Task: estimate the PET-OMat-S (machine-learned potential) result for Al2MgCa2Se6 [P1, triclinic].
Answer: Debye characteristic temperature from elastic data 197.8 K

Q: What does DFT-PBEsol give for ordered InP0.8As0.2 [R3m, rhombohedral]?
A: The Debye characteristic temperature from elastic data is 281.1 K.

Q: What does DFT-PBEsol give for Ag3SeF2 [Immm, orthorhombic]?
A: The Debye characteristic temperature from elastic data is 119.5 K.

Task: estimate the PET-OMat-S (machine-learned potential) result for V2Se5 [C2/c, monoclinic].
Answer: Debye characteristic temperature from elastic data 250.7 K

Q: What does DFT-PBEsol give for MnLiCsTe2 [I-4m2, tetragonal] (remark: not the ground state)?
A: The Debye characteristic temperature from elastic data is 174.6 K.

Task: estimate the DFT-HSE06 result for Sc2IrPd [P4/mmm].
Answer: Debye characteristic temperature from elastic data 326.4 K

Task: estimate the MACE-MPA-0 (machine-learned potential) result for TiGe3Te8 [P2].
Answer: Debye characteristic temperature from elastic data 138.4 K

Task: estimate the DFT-PBEsol result for AlAu4Ti [Cmmm, orthorhombic].
Answer: Debye characteristic temperature from elastic data 240.3 K

Task: estimate the DFT-PBEsol result for VTiHfN3 [Imm2, orthorhombic].
Answer: Debye characteristic temperature from elastic data 646.4 K

Q: What does GFN1-xTB (tight binding) give for ordered In0.8Ga0.2N [Imm2, orthorhombic]?
A: The Debye characteristic temperature from elastic data is 310.3 K.

Task: estimate the DFT-PBEsol result for TiCuB [Cmcm].
Answer: Debye characteristic temperature from elastic data 703.2 K

Q: What does DFT-PBEsol give for HfNb2 [Cmmm]?
A: The Debye characteristic temperature from elastic data is 261.4 K.

Task: estimate the DFT-PBEsol result for CsIF [I4/mmm, tetragonal].
Answer: Debye characteristic temperature from elastic data 126.3 K

Q: What does SevenNet-l3i5 (machine-learned potential) give for TaLi2NaO4 [C2/m, monoclinic]?
A: The Debye characteristic temperature from elastic data is 392.9 K.

Task: estimate the DFT-HSE06 result for LiZn2GaS4 [I-42m].
Answer: Debye characteristic temperature from elastic data 357.2 K

Q: What does DFT-PBEsol give for NbTl2CsSe4 [I-42m, tetragonal]?
A: The Debye characteristic temperature from elastic data is 104.2 K.

Q: What does DFT-PBEsol give for ordered Ba0.25Sr0.75S [P4/mmm, tetragonal]?
A: The Debye characteristic temperature from elastic data is 308.8 K.

Q: What does DFT (LDA) give for CuSc2La [P4mm, tetragonal]?
A: The Debye characteristic temperature from elastic data is 238.4 K.

Task: estimate the DFT-PBEsol result for In3V2 [C2/m, monoclinic].
Answer: Debye characteristic temperature from elastic data 282.9 K

Task: estimate the DFT-r2SCAN result for Ir2Pt [P-3m1, trigonal].
Answer: Debye characteristic temperature from elastic data 369.2 K

Task: estimate the PET-MAD-S 1.6 (machine-learned potential) result for Ga2InSc2N5 [C2/m, monoclinic].
Answer: Debye characteristic temperature from elastic data 648.4 K

Q: What does DFT-PBEsol give for ordered Si0.5Ge0.1Sn0.4 [I-4m2, tetragonal]?
A: The Debye characteristic temperature from elastic data is 337.7 K.

Q: What does DFT-PBEsol give for ordered ScW0.5Mo0.5 [P4mm, tetragonal]?
A: The Debye characteristic temperature from elastic data is 333.6 K.

Q: What does HISS+SOC give for ZnLaCaSbO6 [Cm, monoclinic]?
A: The Debye characteristic temperature from elastic data is 448.0 K.

Q: What does DFT-PBEsol give for Al6NbTi [C2/m, monoclinic]?
A: The Debye characteristic temperature from elastic data is 656.9 K.

Q: What does DFT-PBEsol give for CaLaPdCu [F-43m]?
A: The Debye characteristic temperature from elastic data is 230.9 K.

Task: estimate the rVV10 result for Cr2CP2 [R-3m, rhombohedral].
Answer: Debye characteristic temperature from elastic data 556.6 K

Q: What does PET-OMat-S (machine-learned potential) give for Nb5Cr [Cmmm]?
A: The Debye characteristic temperature from elastic data is 221.6 K.

Q: What does DFT-HSE06 give for K2RbCsCl4 [P2/m, monoclinic]?
A: The Debye characteristic temperature from elastic data is 179.8 K.

Q: What does DFT-PBEsol give for Zr4CN3 [Pm]?
A: The Debye characteristic temperature from elastic data is 360.9 K.

Q: What does DFT-PBEsol give for SnSr4S5 [I4/mmm, tetragonal]?
A: The Debye characteristic temperature from elastic data is 317.6 K.

Q: What does DFT-PBEsol give for Pb6SSe3Te2 [C2/m, monoclinic]?
A: The Debye characteristic temperature from elastic data is 199.3 K.